Computed values

GGA-PBEsol run on GaMo4Se8 [F-43m, No. 216], ε_biax = -0.8% in the (001) plane finished: density = 7.010 g/cm³, mean distance to the nearest neighbour = 2.437 Å, shortest distance from Se to its first shell of neighbours = 2.411 Å, longest distance from Se to its first shell of neighbours = 2.706 Å, strain normal to the (001) plane = 0.711 %
GGA-PBEsol run on SnAu2Cd [F-43m, No. 216] finished: density = 12.99 g/cm³, mean distance to the nearest neighbour = 2.960 Å, lattice constant a = 6.836 Å, mean distance from the Au site to its 8 nearest neighbours = 2.960 Å
GGA-PBEsol run on ε-dititanium nitride [P42/mnm, No. 136] finished: density = 5.028 g/cm³, mean distance to the nearest neighbour = 2.061 Å, lattice constant a = 4.909 Å, lattice constant c = 3.007 Å, mean distance from the Ti site to its 3 nearest neighbours = 2.061 Å; vs observed: density = 4.91 g/cm³ (X-ray density), a = 4.945, c = 3.034 Å (rutile)
GGA-PBE run on Sn3ZrO8 [P2, No. 3] finished: density = 6.377 g/cm³, mean distance to the nearest neighbour = 2.063 Å, lattice constant a = 4.876 Å, lattice constant b = 5.806 Å, lattice constant c = 5.293 Å, β of the conventional cell = 91.04 °
GGA-PBEsol run on PbSi5C5Sn [P3m1, No. 156] finished: density = 5.241 g/cm³, mean distance to the nearest neighbour = 1.983 Å, lattice constant a = 3.165 Å, lattice constant c = 19.23 Å, mean distance from the Pb site to its 4 nearest neighbours = 3.072 Å
PBE+D3(BJ) run on GaAuSSe [P-3m1, No. 164] finished: density = 7.457 g/cm³, mean distance to the nearest neighbour = 2.453 Å, lattice constant a = 3.523 Å, lattice constant c = 15.65 Å, mean distance from the Au site to its 4 nearest neighbours = 2.645 Å
GGA-PBEsol run on ordered In0.5Al0.5P0.5Sb0.5 [P3m1, No. 156] finished: density = 4.492 g/cm³, mean distance to the nearest neighbour = 2.492 Å, lattice constant a = 4.248 Å, lattice constant c = 6.966 Å, mean distance from the In site to its 4 nearest neighbours = 2.642 Å
GGA-PBEsol run on AlMn3 [Pm-3n, No. 223] finished: density = 7.125 g/cm³, mean distance to the nearest neighbour = 2.302 Å, lattice constant a = 4.471 Å, mean distance from the Mn site to its 14 nearest neighbours = 2.598 Å
r²SCAN run on Ca2TiVO6 [P4/mmm] finished: density = 4.088 g/cm³, mean distance to the nearest neighbour = 2.063 Å, lattice constant a = 3.812 Å, lattice constant c = 7.683 Å, mean distance from the Ca site to its 12 nearest neighbours = 2.703 Å
GGA-PBE run on Fe2Mn2N [Cmmm, No. 65] finished: density = 7.321 g/cm³, mean distance to the nearest neighbour = 1.904 Å, lattice constant a = 5.842 Å, lattice constant b = 6.442 Å, lattice constant c = 2.839 Å, mean distance from the Fe site to its first shell of neighbours = 1.852 Å
GGA-PBEsol run on Mg2Na2GeSe [Pmm2, No. 25] finished: density = 2.544 g/cm³, mean distance to the nearest neighbour = 2.769 Å, lattice constant a = 4.533 Å, lattice constant b = 4.659 Å, lattice constant c = 7.609 Å, mean distance from the Ge site to its 3 nearest neighbours = 2.549 Å
DFT-LDA run on CuSb2Au [Cmmm, No. 65] finished: density = 10.29 g/cm³, mean distance to the nearest neighbour = 2.741 Å, lattice constant a = 3.066 Å, lattice constant b = 5.644 Å, lattice constant c = 9.402 Å, mean distance from the Cu site to its 10 nearest neighbours = 2.968 Å
GGA-PBEsol run on Hg2CdSe3 [Imm2, No. 44] finished: density = 7.222 g/cm³, mean distance to the nearest neighbour = 2.647 Å, lattice constant a = 4.340 Å, lattice constant b = 13.00 Å, lattice constant c = 6.119 Å, mean distance from the Se site to its 4 nearest neighbours = 2.653 Å
PBE+D3(BJ) run on Ta2CuP3F3 [Cm, No. 8] finished: density = 6.523 g/cm³, mean distance to the nearest neighbour = 2.156 Å, lattice constant a = 13.33 Å, lattice constant b = 2.736 Å, lattice constant c = 8.741 Å, β of the conventional cell = 113.2 °
r²SCAN run on Hf3GeO8 [Pmmm, No. 47] finished: density = 8.694 g/cm³, mean distance to the nearest neighbour = 2.007 Å, lattice constant a = 3.134 Å, lattice constant b = 6.660 Å, lattice constant c = 6.736 Å, mean distance from the Hf site to its 6 nearest neighbours = 2.063 Å
GGA-PBEsol run on R8 silicon [R-3, No. 148] finished: density = 2.629 g/cm³, mean distance to the nearest neighbour = 2.359 Å, lattice constant a = 9.366 Å, lattice constant c = 5.604 Å, shortest distance from Si to another atom = 2.359 Å; vs observed: Si (α): density = 2.33 g/cm³ (298 K)
GGA-PBEsol run on ordered CdS0.8Te0.2 [R3m, No. 160] finished: density = 5.115 g/cm³, mean distance to the nearest neighbour = 2.550 Å, lattice constant a = 4.212 Å, lattice constant c = 51.84 Å, mean distance from the Cd site to its 4 nearest neighbours = 2.588 Å
GGA-PBEsol run on Al4AsN3 [P-43m, No. 215] finished: density = 3.582 g/cm³, mean distance to the nearest neighbour = 2.011 Å, lattice constant a = 4.706 Å, mean distance from the Al site to its 3 nearest neighbours = 1.976 Å
GGA-PBEsol run on MgRhGe3 [I4mm] finished: density = 6.342 g/cm³, mean distance to the nearest neighbour = 2.560 Å, lattice constant a = 3.995 Å, lattice constant c = 11.32 Å, mean distance from the Mg site to its 17 nearest neighbours = 3.324 Å
GGA-PBEsol run on Fe3Ni2 [Fmmm] finished: density = 8.743 g/cm³, mean distance to the nearest neighbour = 2.401 Å, lattice constant a = 3.047 Å, lattice constant b = 3.758 Å, lattice constant c = 18.90 Å, mean distance from the Ni site to its 8 nearest neighbours = 2.408 Å
GGA-PBEsol run on ordered ZnTe0.75Se0.25 [Pm-3m, No. 221] finished: density = 6.985 g/cm³, mean distance to the nearest neighbour = 2.780 Å, lattice constant a = 5.561 Å, mean distance from the Zn site to its 6 nearest neighbours = 2.780 Å
GGA-PBE run on BaSnTi2O6 [Pmm2] finished: density = 4.892 g/cm³, mean distance to the nearest neighbour = 1.995 Å, lattice constant a = 3.871 Å, lattice constant b = 7.627 Å, lattice constant c = 5.148 Å, mean distance from the Sn site to its 12 nearest neighbours = 2.947 Å
PBE+D3(BJ) run on InCuBr4 [P3m1, No. 156] finished: density = 5.324 g/cm³, mean distance to the nearest neighbour = 2.742 Å, lattice constant a = 3.877 Å, lattice constant c = 11.93 Å, mean distance from the Cu site to its 6 nearest neighbours = 2.629 Å
GGA-PBEsol run on OsMnSrO4 [I4mm, No. 107] finished: density = 7.463 g/cm³, mean distance to the nearest neighbour = 1.979 Å, lattice constant a = 3.823 Å, lattice constant c = 12.08 Å, mean distance from the Mn site to its first shell of neighbours = 1.939 Å
GGA-PBE run on ZrSiO [P4/nmm, No. 129] finished: density = 5.590 g/cm³, mean distance to the nearest neighbour = 2.252 Å, lattice constant a = 3.313 Å, lattice constant c = 7.325 Å, mean distance from the O site to its 5 nearest neighbours = 2.373 Å
r²SCAN run on GaInY2As4 [P4/mmm] finished: density = 5.820 g/cm³, mean distance to the nearest neighbour = 2.850 Å, lattice constant a = 4.031 Å, lattice constant c = 11.62 Å, mean distance from the Y site to its 6 nearest neighbours = 2.869 Å
GGA-PBEsol run on Ge2BC2 [I4/mmm] (remark: doubtful) finished: density = 5.049 g/cm³
GGA-PBE run on B2 cesium bromide finished: density = 4.167 g/cm³, mean distance to the nearest neighbour = 3.805 Å, lattice constant a = 4.393 Å, mean distance from the Cs site to its 8 nearest neighbours = 3.805 Å; vs observed: density = 4.45 g/cm³ (CsCl structure, 293 K, X-ray), a = 4.29 Å (CsCl type (B2), 298 K)
GGA-PBEsol run on MnNbSi2 [Pmn21, No. 31] finished: density = 6.372 g/cm³, mean distance to the nearest neighbour = 2.410 Å, lattice constant a = 3.800 Å, lattice constant b = 5.804 Å, lattice constant c = 4.821 Å, mean distance from the Nb site to its 15 nearest neighbours = 2.907 Å
GGA-PBE run on Mn [Im-3m] (remark: not the ground state) finished: density = 8.295 g/cm³, mean distance to the nearest neighbour = 2.426 Å, lattice constant a = 2.802 Å, mean distance from the Mn site to its 8 nearest neighbours = 2.426 Å; vs observed: Mn (I-43m): density = 7.3 g/cm³ (near STP)
GGA-PBEsol run on GaAlNAs [Pmm2, No. 25] finished: density = 4.806 g/cm³, mean distance to the nearest neighbour = 2.091 Å, lattice constant a = 3.488 Å, lattice constant b = 3.630 Å, lattice constant c = 5.067 Å, mean distance from the N site to its 4 nearest neighbours = 2.018 Å
DFT-LDA run on ordered SrHf0.5Zr0.5O3 [I4/m, No. 87] finished: density = 6.795 g/cm³, mean distance to the nearest neighbour = 2.155 Å, lattice constant a = 5.666 Å, lattice constant c = 8.237 Å, mean distance from the Zr site to its 6 nearest neighbours = 2.069 Å